DFT results

Within rev-vdW-DF2, GaBAsP (space group R3m) (+1.5% uniaxial strain along [1-100], other dimensions held) (remark: without LO-TO splitting) is found to have a highest optical phonon frequency at Γ of 694 1/cm.
TiBi (space group P6$_3$/mmc, #194) was studied in r2SCAN meta-GGA (remark: without LO-TO splitting), where its highest optical phonon frequency at Γ equals 221 1/cm.
ordered Hg$_{0.5}$Mg$_{0.5}$S (space group P3m1, #156) was studied in DFT (PBEsol) (remark: without LO-TO splitting), where its highest optical phonon frequency at Γ equals 329 1/cm.
ZrGe3Si2N8 (space group C2) was studied in PET-MAD-S 1.6 (machine-learned potential) (remark: without LO-TO splitting), where its highest optical phonon frequency at Γ equals 947 1/cm.